Calculated properties

CaTa2O6 (calcium metatantalate) (P4_2/mnm); r²SCAN shifted to the HSE06 gap; direct absorption onset at α = 1 μm⁻¹ 4.63 eV; theoretical excess of the optical onset over the energy gap 0.47 eV; direct absorption onset at α = 10 μm⁻¹ 5.00 eV; direct absorption coefficient at 589 nm 0.00 per μm; ideal solar cell efficiency for a 0.5 μm thick absorber with direct absorption only 0.0 %
BaInBrCl2 (P21/m); r²SCAN+rVV10 shifted to the HSE06 gap; direct absorption onset at α = 1 μm⁻¹ 4.03 eV; theoretical excess of the optical onset over the energy gap 0.02 eV; direct absorption onset at α = 10 μm⁻¹ 4.10 eV; direct absorption coefficient at 589 nm 0.00 per μm; ideal solar cell efficiency for a 0.5 μm thick absorber with direct absorption only 0.0 %